* the reaction MoOF4* → MoF4* + O* on Mo(110) precovered with 3.6 C2H5 per nm², 1.12 nm² cell: rev-vdW-DF2 Mo-O distance in the transition state (breaking bond) 2.43 Å, magnitude of the transition state's imaginary frequency (rigid slab) 143 cm-1, net Bader charge on the adsorbate in the transition state -2.23 e, zero-point correction to the forward barrier -0.02 eV
* splitting of chemisorbed MoOI into adsorbed MoI and an oxygen adatom on Si-terminated Mo₅Si₃(110): rev-vdW-DF2 Mo-O distance in the transition state (breaking bond) 3.49 Å, magnitude of the transition state's imaginary frequency (rigid slab) 101 cm-1, net Bader charge on the adsorbate in the transition state -1.16 e, zero-point correction to the forward barrier -0.01 eV